Simulation summary

## K2BiF8 in C2/m
r2SCAN results
quadrupole coupling size (Bi): 87.8 MHz
highest NQR line (Bi): 13.5 MHz

## Ti2NbAs2 in P4/mbm, No. 127
r2SCAN results
quadrupole coupling size (Nb): 35.5 MHz
highest NQR line (Nb): 5.92 MHz
field gradient Vzz (As): 6.09 ×10²¹ V/m²
field gradient's asymmetry (As): 0.55
quadrupole coupling size (As): 45.8 MHz
highest NQR line (As): 24.0 MHz

## Sr2LaF8 in Immm
r2SCAN results
quadrupole coupling size (La): 84.9 MHz
highest NQR line (La): 18.0 MHz

## SrRh2InSn in P4/nmm
r2SCAN results
quadrupole coupling size (In): 13.8 MHz
highest NQR line (In): 2.30 MHz
field gradient Vzz (Sn): -7.72 ×10²¹ V/m²
field gradient's asymmetry (Sn): 0.00